First-principles data

formula & functional & remark & result \\
\hline
Σ25 (534)[11-2] symmetric tilt grain boundary in bcc W & DFT-r2SCAN & this method missed its lab check & grain-boundary energy γ_GB 2.561 J/m^2; ΔV/A 0.26 Å \\
asymmetric 40.5° grain boundary (5 -14 3)/(-5 -13 6) (Σ23) in fcc Cu & DFT-r2SCAN & not checked against measurements & grain-boundary energy γ_GB 1.05 J/m^2 \\
Σ77 (8-23)[11-2] symmetric tilt grain boundary in fcc Ir & DFT-PBEsol & the same calculation in r2SCAN missed its lab check & grain-boundary energy, γ_GB 1.882 J/m^2 \\